DFT results

crystal & space group & case & functional & remark & result \\
\hline
RuAl & Pm3̄m & Cu_{Al} defect & LAK + defect scattering theory & not checked against measurements & Δρ_0/c in the dilute limit 6.30 μΩ cm per at.% \\
HCOO on Rh(211) & - & slab cell with a surface area of 1.07 nm² & r2SCAN+rVV10//rev-vdW-DF2 & the slab's lower magnetic state isn't used & mean energy of formation per adspecies at a surface density of 0.9 nm⁻², relative to H₂O(g), CH₄(g) and H₂(g) 0.77 eV; mean energy of formation per adspecies at a surface density of 2.8 nm⁻², relative to H₂O(g), CH₄(g) and H₂(g) 0.80 eV; mean energy of formation per adspecies at a surface density of 3.7 nm⁻², relative to H₂O(g), CH₄(g) and H₂(g) 0.89 eV; mean energy of formation per adspecies at a surface density of 4.7 nm⁻², relative to H₂O(g), CH₄(g) and H₂(g) 0.94 eV; mean energy of formation per adspecies at a surface density of 5.6 nm⁻², relative to H₂O(g), CH₄(g) and H₂(g) 0.97 eV; mean energy of formation per adspecies at a surface density of 6.6 nm⁻², relative to H₂O(g), CH₄(g) and H₂(g) 1.12 eV \\
Al2Ti & Cmmm & 0.2 at.% excess Al, with the a axis shorter than b & r2SCAN + transition-state theory with r2SCAN vibrations & this method missed its lab check on diffusion in compounds; a lower path may exist & diffusion activation energy Q in the a direction at 300 °C for net transport of entire formula units (not tracer diffusion) 3.25 eV; log10 of the mass-transport (not tracer) diffusion coefficient of whole formula units in cm²/s at 100 °C along the a axis -44.4; log10 of the mass-transport (not tracer) diffusion coefficient of whole formula units in cm²/s at 300 °C along the a axis -29.5; log10 of the mass-transport (not tracer) diffusion coefficient of whole formula units in cm²/s at 400 °C along the a axis -25.2; D_0,a(formula unit), net transport, not tracer 0.1 cm²/s; ΔV* for diffusion of whole formula units ∥ a (net transport, not tracer) 0.96 atomic volumes \\
bare Ru(101̄0) slab & - & reaction HfCl4 → HfCl3* + Cl*, 0.92 nm² supercell, gas pressure 10 Pa & transition-state theory on optB88-vdW//r2SCAN+rVV10 & r2SCAN+rVV10 missed its lab check on sticking probabilities; its electronic state is in doubt; r2SCAN+rVV10's magnetism here may be an artefact & activation energy for reaction out of the adsorbed state from the Arrhenius equation at 250 °C 0.25 eV; base-10 logarithm of the unimolecular rate constant from the adsorbed state in s⁻¹ at 250 °C 10.4; log10 k_r (reverse reaction, k_r in s⁻¹) at 250 °C 11.5; log10 of the forward rate per site in s⁻¹ at 250 °C, ignoring the reverse reaction 4.1 \\
SiO₂ film on the Si(001) substrate in model 2 & - & added S atom (bonded to 2 Si at 2.10 to 2.16 Å with an angle of 103°; 0.9 Å into the Si from the interface) at a regular Si-Si bond with added S (charge 0; 1.6 Å into the Si from the interface) in a stack & HSE06 & one small model of the interface; the passivant doesn't stay bonded at the defect; the named bond stays whole, and another breaks & ground-state intrinsic atomic orbital charge q_IAO of S -0.36 e \\
N_O in a-In₂O₃ & - & - & DD-PBE0 & a learned potential made the glass; not checked against measurements, and a related check on crystals missed; a single hole may be bound too weakly & standard deviation over sites of the effective correlation energy U 0.68 eV \\
amorphous HfO2 with 6.7 OH per nm² & - & reaction O-H* + HfCp2Cl2 → O-Hf(C5H5)2Cl* + HCl (HfCp2Cl2 = dichlorobis(cyclopentadienyl)hafnium) at a full inhibitor layer of acetylacetone (enol) (bound by Hacac + OH* → C5H7O2* + H2O; 3.3 per nm²), 1.19 nm² cell, gas at 10 Pa & transition-state theory on ωB97M-V//r2SCAN+rVV10 & not checked against measurements; from a constrained structure, not a true saddle; one patch of a glass that a learned potential made; with estimated vibrations & base-10 logarithm of the unimolecular rate constant from the adsorbed state in s⁻¹ at 250 °C -20.1 \\
SiH2(NHtBu)2 adsorbed on bare Ge(100), with buckled dimers (p(2×2)) & - & undissociated, 0.39 molecules/nm² & HSE06-D3//r2SCAN+rVV10 & the same calculation in r2SCAN+rVV10 missed its lab check & adsorption energy E_ads (negative = exothermic) -1.58 eV \\
amorphous Si₃N₄ surface with 4.3 NH₂ nm⁻² and 4.3 NH nm⁻² & - & reaction N-H* + Hf(NMe2)4 → N-Hf(NMe2)3* + HNMe2 (Hf(NMe2)4 = tetrakis(dimethylamido)hafnium) at a full inhibitor layer of butyltrihydroxysilane (bound by Si(nBu)(OH)3 + NH2* → SiC4H11O3* + NH3; 3.4 per nm²), less one molecule per cell,, 1.16 nm² supercell, gas pressure 10 Pa & transition-state theory on rev-vdW-DF2//r2SCAN+rVV10 & not checked against measurements; an unconfirmed saddle; its edge-sharing tetrahedra may be unusually reactive; one patch of a glass that a learned potential made; the reference layer relaxed to a lower form; the slab has a lower form; with estimated vibrations & base-10 logarithm of the unimolecular rate constant from the adsorbed state in s⁻¹ at 250 °C -7.1 \\
an isolated pair of neutral P and Ca atoms & - & lowest electronic state found, the interaction energy over the bare nuclei's repulsion & scalar-relativistic r2SCAN & not checked against measurements & screening function at an interatomic distance of 1 Å 0.0186; screening function at an interatomic distance of 1.1 Å 0.0130; screening function at an interatomic distance of 1.2 Å 0.00910; screening function at an interatomic distance of 1.3 Å 0.00643; screening function at an interatomic distance of 1.4 Å 0.00460; screening function at an interatomic distance of 1.5 Å 0.00328 \\
Ir_4 cluster on 1L-MoTe₂ & - & no reaction with the surface & PBEsol & the same calculation in r2SCAN+rVV10 missed its lab check; rests on an intact structure that is metastable against reacting with the surface; the flat form isn't level & energy of the heaped or upright form less the flat-lying form -1.18 eV \\
single molybdenum adatom on two pseudomorphic layers of Ta on Mo(110) & - & - & transition-state theory on PBEsol with r2SCAN+rVV10's prefactor & not checked against measurements; the added element's arrangement is assumed & surface-diffusion hop rate per path, lowest-barrier direction, 25 °C 25000 s⁻¹; surface-diffusion hop rate per path, lowest-barrier direction, 100 °C 1e+06 s⁻¹; surface-diffusion hop rate per path, lowest-barrier direction, 250 °C 6.9e+07 s⁻¹; surface-diffusion hop rate per path, lowest-barrier direction, 400 °C 7.1e+08 s⁻¹ \\